α-quartz GeO2 (space group P3121), V substituting for Ge, 1 in 9 by vdW-DF-cx → net spin magnetization integrated over the cell 0.999 μ_B, max. atomic spin moment m_s 0.873 μ_B
chalcopyrite CuAlSe2 (space group I-42d), Nb substituting for Cu, 1 in 10 by DFT-LDA → net spin magnetization integrated over the cell 3.926 μ_B, max. atomic spin moment m_s 1.927 μ_B
Ca2NI (space group P63/mmc), neutral N vacancy, 32-atom cell by GGA-PBEsol (remark: doubtful) → net spin magnetization integrated over the cell 0.333 μ_B, max. atomic spin moment m_s 0.013 μ_B
La2CN3Cl (space group Cmmm, #65), S-on-Cl substitution, sublattice concentration 1/4 by DFT-LDA (remark: doubtful) → net spin magnetization integrated over the cell 0.002 μ_B, max. atomic spin moment m_s 0.000 μ_B
BiCa2SbO6 (space group R-3, #148), W-on-Sb substitution, sublattice concentration 1/4 by GGA-PBEsol → net spin magnetization integrated over the cell 1 μ_B, max. atomic spin moment m_s 0.306 μ_B
K2CdN12 (space group C2/m), neutral N vacancy (site 5 of 6), 45-atom cell by WC → net spin magnetization integrated over the cell 1 μ_B, max. atomic spin moment m_s 0.336 μ_B
Al5As2Sb3 (space group R3m), neutral Al vacancy (site 5 of 5), 40-atom cell by GGA-PBEsol (remark: doubtful) → net spin magnetization integrated over the cell 0.183 μ_B, max. atomic spin moment m_s 0.049 μ_B
AuCuRb2Cl6 (space group I4/mmm, #139), neutral missing Au atom, 40-atom supercell by r2SCAN meta-GGA (remark: doubtful) → net spin magnetization integrated over the cell 1 μ_B
TiGeO4 (space group I4_1md, #109), neutral missing Ge atom, 48-atom supercell by r2SCAN+D3(BJ) (remark: doubtful: the moment doesn't fit the electron count, so bands are partly filled on this k-mesh) → net spin magnetization integrated over the cell 3.046 μ_B, max. atomic spin moment m_s 0.775 μ_B
SiP2O7 (silicon pyrophosphate) (space group P2_1/c, #14), Bi-on-Si substitution, sublattice concentration 1/4 by r2SCAN meta-GGA → net spin magnetization integrated over the cell 1 μ_B, max. atomic spin moment m_s 0.191 μ_B
H2NiSeO5 (space group C2/c), neutral O vacancy (next to 2 H), 36-atom cell by rSCAN → net spin magnetization integrated over the cell 8 μ_B, max. atomic spin moment m_s 1.697 μ_B
ordered Mg0.25Cd0.25Zn0.5O (space group Pm, #6), N-on-O substitution (next to 2 Cd, 1 Mg and 1 Zn), with 6.25% nitrogen by WC → net spin magnetization integrated over the cell 1 μ_B, max. atomic spin moment m_s 0.574 μ_B
MoW2S5Te (space group P3m1, #156), neutral missing S atom (site 3 of 5), 36-atom supercell by r2SCAN+rVV10 → net spin magnetization integrated over the cell 0.079 μ_B, max. atomic spin moment m_s 0.026 μ_B
Tl2YLaS4 (space group P2/m, #10), As-on-S substitution (next to 2 La, 3 Tl and 1 Y), sublattice concentration 1/16 by DFT-LDA (remark: doubtful: the moment doesn't fit the electron count, so bands are partly filled on this k-mesh) → net spin magnetization integrated over the cell 0.565 μ_B, max. atomic spin moment m_s 0.223 μ_B
Mn2CaNAs (space group Cmcm, #63), neutral Mn on the As site, 30-atom supercell by r2SCAN meta-GGA (remark: doubtful: the moment doesn't fit the electron count, so bands are partly filled on this k-mesh) → net spin magnetization integrated over the cell 5.805 μ_B, max. atomic spin moment m_s 3.758 μ_B
BaMnO3 (space group R3m), neutral Mn vacancy (site 3 of 3), 30-atom cell by optB88-vdW → net spin magnetization integrated over the cell 5 μ_B, max. atomic spin moment m_s 2.471 μ_B
WZ indium arsenide, Na-on-In substitution, sublattice concentration 1/18 by GGA-PBEsol (remark: doubtful: the moment doesn't fit the electron count, so bands are partly filled on this k-mesh) → net spin magnetization integrated over the cell 0.704 μ_B, max. atomic spin moment m_s 0.099 μ_B
GeS2 (space group Pc), B substituting for Ge (site 5 of 6), 1 in 12 by DFT-LDA → net spin magnetization integrated over the cell 1 μ_B, max. atomic spin moment m_s 0.157 μ_B
CuPS3 (space group P42/mnm), Pt substituting for Cu, 25% Pt by r2SCAN meta-GGA → net spin magnetization integrated over the cell 1 μ_B, max. atomic spin moment m_s 0.358 μ_B
Al2In4NP5 (space group Pm, #6), Sn-on-P substitution (site 4 of 5), sublattice concentration 1/10 by HISS (remark: doubtful) → net spin magnetization integrated over the cell 0.250 μ_B, max. atomic spin moment m_s 0.071 μ_B
HfGeSiN4 (space group Cm), neutral Si vacancy (4-fold site), 28-atom cell by r2SCAN meta-GGA → net spin magnetization integrated over the cell 3.942 μ_B, max. atomic spin moment m_s 0.633 μ_B
3C-SiC (space group F-43m), Li substituting for Si, 1 in 27 by GGA-PBEsol (remark: doubtful: two programs disagree under PBEsol) → net spin magnetization integrated over the cell 0.185 μ_B
ordered Cd0.4Zn0.6S0.4Te0.6 (space group Cm, #8), Ga-on-Cd substitution (next to 4 Te), sublattice concentration 1/6 by GGA-PBEsol (remark: doubtful) → net spin magnetization integrated over the cell 0.333 μ_B, max. atomic spin moment m_s 0.055 μ_B
double perovskite CoFeLa2O6 (space group R-3, #148), Ge-on-Co substitution, sublattice concentration 1/4 by PBEsol+SOC → net spin magnetization integrated over the cell 18.96 μ_B, max. atomic spin moment m_s 3.629 μ_B, maximum magnitude of the site-projected orbital moment 0.039 μ_B
KCsS (space group P4/nmm, #129), neutral missing K atom, 24-atom supercell by r2SCAN meta-GGA → net spin magnetization integrated over the cell 1 μ_B, max. atomic spin moment m_s 0.164 μ_B
Cu2BeCl4 (space group I-42m, #121), neutral Cu interstitial, 35-atom supercell by r2SCAN+D4 → net spin magnetization integrated over the cell 1 μ_B, max. atomic spin moment m_s 0.155 μ_B
Co3Ir3Ru (space group P6_3/m, #176), neutral missing Ru atom, 28-atom supercell by r2SCAN meta-GGA (remark: doubtful) → net spin magnetization integrated over the cell 28.15 μ_B
ordered Mg0.2Cd0.8Se0.4Te0.6 (space group Cm, #8), neutral missing Cd atom (next to 3 Se and 1 Te), 30-atom supercell by r2SCAN+rVV10 (remark: doubtful: the moment doesn't fit the electron count, so bands are partly filled on this k-mesh) → net spin magnetization integrated over the cell 1.396 μ_B, max. atomic spin moment m_s 0.260 μ_B
Ag2BeGeSe4 (space group I-4, #82), As-on-Se substitution, sublattice concentration 1/16 by GGA-PBEsol → net spin magnetization integrated over the cell 0.924 μ_B, max. atomic spin moment m_s 0.166 μ_B
MgZn2Se3 (space group I-4m2), Cu substituting for Mg, 11.1% Cu by GGA-PBEsol (remark: doubtful: the moment doesn't fit the electron count, so bands are partly filled on this k-mesh) → net spin magnetization integrated over the cell 0.500 μ_B, max. atomic spin moment m_s 0.144 μ_B
Mo2CoNi (space group I4/mmm), neutral Mo-on-Co antisite, 32-atom cell by GGA-PBEsol (remark: doubtful) → net spin magnetization integrated over the cell 2.898 μ_B
hexagonal perovskite Ru2Ba3NaO9, Mn-on-Ru substitution, sublattice concentration 1/4 by r2SCAN meta-GGA (remark: not the ground state) → net spin magnetization integrated over the cell 9 μ_B, max. atomic spin moment m_s 2.047 μ_B